Computed values

Formula; Case; Functional; Remark; Energy relative to the bulk β (C2/m) phase and free H2O at 0 K [meV per cation]; Energy of the crystal that it was cut from relative to the bulk β (C2/m) phase [meV per cation]
free-standing α-Ga2O3 in the corundum structure (R-3c, (11-20) slab, thickness = 6 cation layers); indexed in a 5.0 × 5.0 × 13.4 Å basis, double-sided H2O adsorption, 4 per side per 39 Å² cell; LDA on r²SCAN+rVV10 geometries; not checked against measurements; -210.4; -6.1